We ran B3LYP-D4/C-PCM on the intermediate in the aqueous cleavage of the Si-O bond of Si(OH)3-OH by water (no further explicit waters, etchant at 1 mol/L, associative path; at this point: adduct) and found that its Si-O bond distance (bond to the leaving group) is 1.720 Å. We ran rev-vdW-DF2 on the surface reaction COH* → OH* + C* on ZrSi2(021) terminated by silicon (axes c < a < b) (remark: not checked against measurements) and found that its reaction energy for separately adsorbed reactants and products is -2.03 eV. We ran r2SCAN+rVV10 on an orthorhombic (Pca2_1) HfO2(001) ferroelectric capacitor with Mo(110) electrodes at zero bias (8 cation planes thick, bcc Mo strained to fit the film, abrupt single-domain model, polarization counted from cubic fluorite, with 1 O removed for each outermost cation at its top interface, polarized toward the top interface) (remark: not checked against measurements) and found that its polarization along the film normal for the mid-film structure at zero electric field, with respect to cubic fluorite is 44.3 μC/cm², its dielectric displacement at the film centre is 41.6 μC/cm², its relative change in out-of-plane lattice spacing from bulk to film center at the same in-plane lattice is 0.4 % and its mean out-of-plane polar shift between the cation and anion sublattices in the bulk is 0.29 Å. We ran RPBE on r2SCAN geometries on vacancy-assisted Mg migration in AlCTi2 (space group #194) (occupying the Al lattice site, associated with a missing Al atom) (remark: the same calculation in r2SCAN missed its lab check) and found that its activation energy of diffusion at a fixed vacancy concentration is 0.79 eV.